Calculated properties

We ran WC on the neutral V_Ru defect in B2 RuTi (space group #221) (32-atom simulation cell) and found that its electronic density of states near the Fermi level (within about 0.4 eV) is 0.387 states/eV per atom.

We ran GGA-PBEsol on the Fe_Ir defect in pyrite-type IrS₂ (1-in-8 replacement) (remark: doubtful) and found that its electronic density of states near the Fermi level (within about 0.4 eV) is 0.652 states/eV per atom.

When the neutral V_Si defect in trigonal Al₂CaSi₂ (space group #164) ((0001)-oriented, in-plane biaxial strain of +1%, supercell size 30 atoms) is calculated with GGA-PBEsol, the electronic density of states near the Fermi level (within about 0.4 eV) is 0.223 states/eV per atom.

When the neutral Au_In defect (4-fold site) in hexagonal In₆Au₄Rb (space group #187) (33-atom simulation cell) is calculated with DFT-LDA (remark: doubtful), the electronic density of states near the Fermi level (within about 0.4 eV) is 0.328 states/eV per atom.